First-principles data

Compound & Symmetry & Method & Net moment [μB/atom] \\
\hline
CdCN2 & No. 166 & r2SCAN+D4 & 0.00 \\
Y2Zr2TcH6 & No. 139 & DFT-r2SCAN & 0.00 \\
Mg2RhPd & No. 225 & DFT-PBEsol & 0.00 \\
KTl3PbS3 & No. 9 & DFT-r2SCAN & 0.00 \\
Nb3Pd8In7 & No. 123 & DFT-r2SCAN & 0.00 \\
Hg2HPO4 & No. 5 & vdW-DF3-opt2 & 0.00 \\
Ra2AgAu & No. 38 & DFT-r2SCAN & 0.00 \\
Ag3AuI4 & No. 111 & r2SCAN+D4 & 0.00 \\
Lu2PtHg & No. 225 & DFT-r2SCAN & 0.00 \\
Rb3ReNCl5 & No. 1 & rev-vdW-DF2 & 0.00 \\
Sc5Zr3In4N4 & P3m1 & DFT-PBEsol & 0.00 \\
Tl3NbTe4 & No. 217 & r2SCAN+rVV10 & 0.00 \\
La2Te3Cl & No. 14 & DFT-r2SCAN & 0.00 \\
ZrCl & No. 164 & rev-vdW-DF2 & 0.00 \\
SrCaNCl & R3m & DFT-r2SCAN & 0.00 \\
LiCa2CuSb4 & No. 6 & r2SCAN+rVV10 & 0.00 \\
Ti2WMo3Re4 & No. 166 & DFT-r2SCAN & 0.00 \\
Na2SrSnS4 & No. 121 & r2SCAN+rVV10 & 0.00 \\
BaAg2SiS4 & No. 121 & r2SCAN+rVV10 & 0.00 \\
Ca2HgO2Cl2 & No. 12 & r2SCAN+rVV10 & 0.00 \\
Mg2PdPt4Zn3 & No. 47 & DFT-r2SCAN & 0.00 \\
SrCaTi2O6 & Pbcm & r2SCAN+rVV10 & 0.00 \\
Li2AuTe & Fm-3m & DFT-PBEsol & 0.00 \\
AlWO4 & No. 71 & DFT-r2SCAN & 0.00 \\
SrAgBi & No. 194 & DFT-r2SCAN & 0.00 \\
SrZnO2 & No. 123 & DFT-HSE06 & 0.00 \\
Cu2PtGe & P4/mmm & DFT-r2SCAN & 0.00 \\
K2CuVO5 & No. 11 & r2SCAN+rVV10 & 0.00 \\
LiSbSe2 & No. 164 & r2SCAN+D4 & 0.00 \\
RbPb(CO3)Cl & P-6m2 & DFT-r2SCAN & 0.00 \\
Ti5WCuGe & No. 25 & DFT-PBEsol & 0.00 \\
NaZr2Te3 & No. 160 & DFT-PBEsol & 0.00 \\